First-principles data

Task: estimate the VASP (PBEsol) result for Ge, doped with 10^20 cm⁻³ Ga, grown at 850 °C (remark: in holes, at the solubility limit).
Answer: base-10 logarithm of the doping limit per cm³ 20.93

Q: What does VASP (PBEsol with hybrid band edges) give for a crystal of GaAs grown at anion share 0.45 and a temperature of 875 °C, with beryllium doping of 10^19 per cm³ (remark: in holes, at the solubility limit)?
A: The base-10 logarithm of the doping limit per cm³ is 20.01.

Task: estimate the VASP (PBEsol) result for a crystal of GaSb grown at anion share 1 and a temperature of 700 °C, with beryllium doping of 10^18.85 per cm³ (remark: in holes, at the solubility limit).
Answer: base-10 logarithm of the doping limit per cm³ 20.56

Q: What does VASP (PBEsol with hybrid band edges) give for GaAs, doped with 10^18 cm⁻³ Zn, grown at 875 °C with anion share 0.45 (remark: in holes, at the solubility limit)?
A: The base-10 logarithm of the doping limit per cm³ is 19.94.